DFT results

Calculations on a SnSSe (S-Sn-Se from the bottom) on SnS$_2$ bilayer in AbC CbA stacking (stacking order: bottom → top, anions: uppercase, in-plane lattices: strained to match) with HSE06-D3(BJ) on r2SCAN+rVV10 geometries (remark: not checked against measurements) yield a change in electrostatic potential from the bottom vacuum to the top vacuum of 317.4 mV.
Calculations on a bilayer of GaSe-type GaInS2 (S-In-Ga-S from the bottom) on SnSe2 in AbC BccB stacking (stacking order: bottom → top, anions: uppercase, in-plane lattices: strained to match) with HSE06-D3(BJ) on r2SCAN+rVV10 geometries (remark: not checked against measurements) yield a change in electrostatic potential from the bottom vacuum to the top vacuum of 344.1 mV.
Calculations on a HfSSe (S-Hf-Se from the bottom) on HfSe$_2$ bilayer with the top layer displaced halfway from the AbC AbC toward the AbC BcA stacking (stacking order: bottom → top, anions: uppercase, in-plane lattices: strained to match) with rev-vdW-DF2 (remark: not checked against measurements) yield a change in electrostatic potential from the bottom vacuum to the top vacuum of -36.4 mV.
Calculations on a SnSSe (Se-Sn-S from the bottom) on ZrS$_2$ bilayer in AbC CbA stacking (stacking order: bottom → top, anions: uppercase, in-plane lattices: strained to match) with rev-vdW-DF2 (remark: not checked against measurements) yield a change in electrostatic potential from the bottom vacuum to the top vacuum of -221.1 mV.
With rev-vdW-DF2, we obtain for a bilayer of GaSe-type GaInS2 (S-Ga-In-S from the bottom) on HfSe2 in AbC CaaC stacking (sites lettered from the bottom, anions in capitals, strained to a common lattice) (remark: not checked against measurements) a change in electrostatic potential from the bottom vacuum to the top vacuum of -223.9 mV.
Calculations on a bilayer of GaSe-type Ga2SSe (S-Ga-Ga-Se from the bottom) on ZrS2 in AbC CaaC stacking (stacking order: bottom → top, anions: uppercase, in-plane lattices: strained to match) with rev-vdW-DF2 (remark: not checked against measurements) yield a change in electrostatic potential from the bottom vacuum to the top vacuum of 403.7 mV.
With HSE06-D3(BJ) on r2SCAN+rVV10 geometries, we obtain for a bilayer of α-In2Se3-type Al2Te3 (fourfold side down) in AbBcA BaAcB stacking (stacking sequence read from the bottom up, capital letters denote anions) (remark: not checked against measurements; rough, as the gap is nearly or fully closed) a change in electrostatic potential from the bottom vacuum to the top vacuum of -2837.3 mV.
Calculations on a bilayer of SnSSe (S-Sn-Se from the bottom) midway between AbC AbC and AbC BcA stacking (sites lettered from the bottom, anions in capitals) with HSE06-D3(BJ) on r2SCAN+rVV10 geometries (remark: not checked against measurements) yield a change in electrostatic potential from the bottom vacuum to the top vacuum of 609.8 mV.
With optB86b-vdW, we obtain for an antiparallel bilayer of CdI2-type ZnBr2 on ZrS2 in AbC CbA stacking (sites lettered from the bottom, anions in capitals, strained to a common lattice) (remark: not checked against measurements) a change in electrostatic potential from the bottom vacuum to the top vacuum of 121.7 mV.
With rev-vdW-DF2, we obtain for a vertically stacked bilayer of ZrSSe over ZrS$_2$ (ZrSSe ordered S-Zr-Se from below) in AbC BcA stacking (stacking order: bottom → top, anions: uppercase, in-plane lattices: strained to match) (remark: not checked against measurements) a change in electrostatic potential from the bottom vacuum to the top vacuum of -22.3 mV, an interlayer shear mode frequency in the rigid-layer approximation of 11.0 cm-1 and a layer-breathing mode (LBM) frequency for rigid layers of 36.1 cm-1.
Calculations on a bilayer of GaSe-type In2SeTe (Se-In-In-Te from the bottom) in AbbA CbbC stacking (sites lettered from the bottom, anions in capitals) with HSE06-D3(BJ) on r2SCAN+rVV10 geometries (remark: not checked against measurements) yield a change in electrostatic potential from the bottom vacuum to the top vacuum of 505.9 mV.
Calculations on a bilayer of BiTeBr (Te-Bi-Br from the bottom) midway between AbC AbC and AbC BcA stacking (stacking sequence read from the bottom up, capital letters denote anions) with HSE06-D3(BJ) on r2SCAN+rVV10 geometries (remark: not checked against measurements) yield a change in electrostatic potential from the bottom vacuum to the top vacuum of -1713.6 mV.